| Compound | Space group | System | Theory | Result |
|---|---|---|---|---|
| ordered Cd0.125Zn0.875Te | R3m | - | r2SCAN | formation energy -0.56 eV atom⁻¹ |
| Li2MnSiSe4 | I-42m | ε_biax = +0.75% in the (001) plane | AM05 | total magnetic moment per atom 0.62 μ_B/atom |
| Nb-Ir-Co compound NbIr2Co | Cmcm | - | PBEsol | volume per atom 13.7 Å3/atom |
| Co-Pd-Pt compound CoPd2Pt4 | R3m | - | SOGGA | density of states N(E) averaged over approximately EF ± 0.2 eV 1.431 states/eV per atom; spin polarisation of the electronic states near the Fermi level -12.76 %; largest local magnetic moment (spin contribution) 1.987 Bohr magnetons |